Simulation summary

A Ca interstitial defect (Caᵢ) in diamond cubic Si (Fd-3m) (+1 charge state, S = 1/2, near-C3v symmetry) was studied in r²SCAN on HSE06 geometries (remark: probably depends on the cell's size), where its N↑ − N↓ summed over all Ca atoms equals 0.07 electrons and its N↑ − N↓ summed over all Si atoms equals 0.93 electrons.